Computed values

Q: What does r2SCAN give for the (100) face of Ag8Ge (silver germanide) (I4/mmm) (12.9 Å slab)?
A: The electron work function is 4.11 eV.

Task: estimate the HSE06+D3(BJ) result for a freestanding sheet of MoReS3Se (P2/m) (3-layer stack) (remark: doubtful).
Answer: electron work function 4.70 eV

Q: What does HSEsol give for the (10-11) surface of Pd2Ni2Zn3 (R-3m) (7.0 Å film)?
A: The electron work function is 4.19 eV.

Task: estimate the r2SCAN+SOC result for the (11-20) face of La-Au-Ag-Al compound LaAu2AgAl2 (P-3m1) (11.0 Å slab).
Answer: electron work function 4.02 eV

Task: estimate the r2SCAN result for Br substituting for Se (next to 3 Ta) in a sheet of VTaCSe2 (25% Br) (remark: doubtful).
Answer: electron work function 4.24 eV

Task: estimate the HSE06 result for the (001) face of Rh-Ga compound RhGa4 (P-42_1c) (9.7 Å slab).
Answer: electron work function 4.42 eV

Q: What does LDA give for the (101) surface of Mg2TaPt3 (P4/mmm) (11.1 Å film)?
A: The electron work function is 4.51 eV.

Task: estimate the r2SCAN result for the (010) surface of NbPtSi (Pnma) (3.8 Å film).
Answer: electron work function 4.51 eV

Q: What does r2SCAN give for the (001) face of W-Pt compound WPt2 (Cmcm) (4.5 Å slab)?
A: The electron work function is 5.17 eV.

Task: estimate the PBEsol result for the (010) surface of PrRuSi2 (P21/m) (4.1 Å film).
Answer: electron work function 3.60 eV

Task: estimate the optB86b-vdW result for a sheet of Sb3Se4 (R-3m) (2 layers).
Answer: electron work function 4.66 eV

Q: What does HSE06 give for the (100) face of ScTiN (scandium titanium nitride) (Pnma) (10.6 Å slab) (remark: doubtful: the cells may differ in a second way, such as a distortion that only some of them made, so their differences needn't come from the stated change)?
A: The electron work function is 3.33 eV.